Simulation summary

formula; space group; system; method; result
chalcopyrite copper gallium sulfide; No. 122; -; PBEsol; maximum zone-centre phonon frequency ω_max of the modelled cell 355.2 cm^-1
InBAl₂Sb₃P; No. 38; -; SevenNet-0 (machine-learned potential); "maximum zone-centre phonon frequency ω_max of the modelled cell 600.9 cm^-1; excess enthalpy over a mechanical mixture of Pmm2 InBAl₂Sb₄ and Pmm2 InBAl₂P₄ 27.80 meV atom⁻¹"
ordered Hf₀.₅Ti₀.₅O₂; No. 125; -; PBEsol; maximum zone-centre phonon frequency ω_max of the modelled cell 750.4 cm^-1
ordered Ba₀.₅Sr₀.₅Cu₂O₂; No. 119; -; PBEsol; "maximum zone-centre phonon frequency ω_max of the modelled cell 597.7 cm^-1; excess enthalpy over a mechanical mixture of I41/amd SrCu₂O₂ and I41/amd BaCu₂O₂ 9.002 meV atom⁻¹"
ordered Al₀.₂₅In₀.₅Ga₀.₂₅Te; No. 23; -; PBEsol; maximum zone-centre phonon frequency ω_max of the modelled cell 197.6 cm^-1
ordered Sn₀.₄Ge₀.₆Se₀.₄Te₀.₄S₀.₂; No. 8; -; SevenNet-l3i5 (machine-learned potential); maximum zone-centre phonon frequency ω_max of the modelled cell 236.1 cm^-1
ordered Sc₀.₂₅In₀.₂₅Al₀.₂₅Ga₀.₂₅N; No. 10; -; PBEsol; "maximum zone-centre phonon frequency ω_max of the modelled cell 637.1 cm^-1; excess enthalpy over a mechanical mixture of P2/m ScInAl₂N₄ and P2/m ScInGa₂N₄ 11.02 meV atom⁻¹"
ordered AlSe₀.₅S₀.₅; -; 2D form; r²SCAN; maximum zone-centre phonon frequency ω_max of the modelled cell 495.6 cm^-1